{"formula": "AlNTi2", "sg": "P6_3/mmc, No. 194", "xc": "DFT-r2SCAN", "remark": "not checked against measurements", "Ti s-state weight in the summed PDOS at EF [%]": 2, "Ti-p fraction of the projected DOS at the Fermi energy [%]": 2, "Ti-d fraction of the projected DOS at the Fermi energy [%]": 85, "Al-p fraction of the projected DOS at the Fermi energy [%]": 8, "Al-d fraction of the projected DOS at the Fermi energy [%]": 1, "N-p fraction of the projected DOS at the Fermi energy [%]": 2}
{"formula": "CoSi", "sg": "P2_13, No. 198", "case": "unsupported (100) film with a thickness of 1.1 nm, made, 20 at. layers, each face Co/Si-term. and cut 0.87 Å above next Co/Si layer, ordered F(ads) on top face, 5.2 at./nm², T = 300 K, I ∥ higher-conductance in-plane <100>, atomic-sphere-projected", "xc": "DFT-r2SCAN", "remark": "magnetic here, unlike the bulk, perhaps spuriously; functionals differ widely on its moments", "layer-resolved ballistic conductance fraction (layer 18 from the top, Si plane) [%]": 1.9, "layer-resolved ballistic conductance fraction (layer 19 from the top, Si plane) [%]": 1.5, "layer-resolved ballistic conductance fraction (layer 20 from the top, Co plane) [%]": 8.6}
{"formula": "2×1-reconstructed Si(100) slab with both atoms of every dimer singly H-terminated", "case": "C atom (in C6H10; bonded to 3 H and C; one of 2 alike) of reacted 3-hexyne (inserted into a surface Si-Si bond), coverage 0.85 × 10¹⁴ cm⁻²", "xc": "r2SCAN ΔSCF on r2SCAN+rVV10 geometries", "remark": "other products may be lower", "C 1s core ionization energy (relative to the vacuum level of the surface with no adsorbate, calibrated using one experimental peak) [eV]": 289.54}
{"formula": "amorphous InGaZnO_x (In/Ga/Zn molar ratio 2/1/3)", "case": "Zn atom (bonded to 5 O; to 4 O without the defect; 2.99 Å from the defect) at an O vacancy holding one H (charge -1; as H on metal; the missing O was bonded to 2 In, 1 Ga and 1 Zn; nearest metals In at 2.1 Å, Zn at 2.1 Å, Ga at 2.1 Å, In at 2.2 Å and Zn at 3.3 Å)", "xc": "DFT-r2SCAN", "remark": "such values missed their lab check; a learned potential made the glass; metals trap two of the electrons, and in HSE06 such forms are almost never as stable as charge +1; includes a lasting rearrangement of the glass", "⁶⁷Zn C_Q [MHz]": -22.6, "quadrupolar asymmetry parameter ηQ": 0.76}